DFT results

CoNi2 [Immm] was studied in r²SCAN, where its real permittivity ε′ at 633 nm equals -11 and its ε″(633 nm) equals 24. SrCaPtZn [Amm2] was studied in r²SCAN, where its real permittivity ε′ at 633 nm equals -2.8 and its ε″(633 nm) equals 13. Within r2SCAN+rVV10, In₂BiTe [R3̄m] is found to have a real permittivity ε′ at 633 nm of -1.2 and an ε″(633 nm) of 37. Within r²SCAN, LaScRuO₆ [P312] is found to have a real permittivity ε′ at 633 nm of 7.7 and an ε″(633 nm) of 2.2. Within r²SCAN, Li2PdH5 [Cmcm] is found to have a real permittivity ε′ at 633 nm of -0.03 and an ε″(633 nm) of 0.62. YMn₂Ga₂C [P4/mmm] was studied in r²SCAN, where its real permittivity ε′ at 633 nm equals 0.01 and its ε″(633 nm) equals 24. Au₇InGe₂ [I4/mmm] was studied in r²SCAN, where its real permittivity ε′ at 633 nm equals -15 and its ε″(633 nm) equals 12. MgCoZn2 [I4/mmm] was studied in r²SCAN, where its real permittivity ε′ at 633 nm equals 8.3 and its ε″(633 nm) equals 27. Within r²SCAN, YNiZnSi₂ [I4̄m2] is found to have a real permittivity ε′ at 633 nm of -0.53 and an ε″(633 nm) of 16. Within r²SCAN, Sc₂Rh₃In [P3̄m1] is found to have a real permittivity ε′ at 633 nm of -3.2 and an ε″(633 nm) of 14. La₂AgAl₂ [C2/m] was studied in r²SCAN, where its real permittivity ε′ at 633 nm equals -3.9 and its ε″(633 nm) equals 21. La3AsTe2 [Immm] was studied in r2SCAN+rVV10, where its real permittivity ε′ at 633 nm equals 4.6 and its ε″(633 nm) equals 2.3.